Computed values

TiHf$_2$NbO$_8$ (P1), neutral interstitial hafnium ($\mathrm{Hf_{i}}$), 36-atom cell, chemical potentials of the pure elements by r2SCAN meta-GGA (remark: doubtful: it includes the strain energy of another functional's geometry) -> formation energy 1.97 eV
Cu$_2$ZnI$_4$ (P$\bar{4}$2m), neutral interstitial copper ($\mathrm{Cu_{i}}$), 28-atom cell, chemical potentials of the pure elements by HSE06 hybrid DFT (remark: doubtful: it includes the strain energy of another functional's geometry) -> formation energy 2.21 eV
Ni2AuZn (P4/mmm), neutral Au-on-Zn antisite, 32-atom cell, from the pure elements by DFT-LDA (remark: doubtful: it includes the strain energy of another functional's geometry) -> formation energy 1.02 eV
Y$_3$CoAl$_3$Si$_2$ (P31m), neutral cobalt on the aluminum site (CoAl), 27-atom cell, chemical potentials of the pure elements by vdW-DF-cx (remark: doubtful: it includes the strain energy of another functional's geometry) -> formation energy 1.25 eV
Ti$_3$Ta$_2$NbRu$_6$ (I4/mmm), neutral titanium vacancy (VTi) (site 1 of 2), 24-atom cell, chemical potentials of the pure elements by r²SCAN-L (remark: doubtful: it includes the strain energy of another functional's geometry) -> formation energy 1.54 eV
WV$_3$SeTe$_7$ (Cm), neutral oxygen at an interstitial site ($\mathrm{O_{i}}$), 36-atom cell, chemical potentials of the pure elements by HSE06 hybrid DFT (remark: doubtful: it includes the strain energy of another functional's geometry) -> formation energy -1.30 eV
MgPd$_3$In$_3$ (R$\bar{3}$m), neutral indium vacancy (VIn), 28-atom cell, chemical potentials of the pure elements by PET-OMat-S (machine-learned potential) -> formation energy 1.29 eV
Sr$_2$SnGe$_2$ (P4/mbm), neutral germanium on the tin site (GeSn), 30-atom cell, chemical potentials of the pure elements by HSE06 hybrid DFT (remark: doubtful: it includes the strain energy of another functional's geometry) -> formation energy 0.60 eV
Cs$_2$PdSeTe (Imm2), neutral palladium on the tellurium site (PdTe), 35-atom cell, chemical potentials of the pure elements by r2SCAN meta-GGA -> formation energy 2.59 eV
Pd$_9$AuIn$_2$ (P4/mmm), neutral indium vacancy (VIn), 24-atom cell, chemical potentials of the pure elements by PET-OMAD-S (machine-learned potential) -> formation energy 3.57 eV
Zr$_2$AgIn (P4/mmm), neutral zirconium vacancy (VZr), 32-atom cell, chemical potentials of the pure elements by DFT (PBEsol) -> formation energy 2.00 eV
La$_2$RuIrP$_2$O$_2$ (P$\bar{4}$m2), neutral iridium vacancy (VIr), 32-atom cell, chemical potentials of the pure elements by r2SCAN meta-GGA -> formation energy 2.07 eV